Calculated properties

Task: estimate the DFT-r2SCAN result for Ge1 Li2 Mg1 S4 (#82).
Answer: enthalpy of formation -1.20 eV atom⁻¹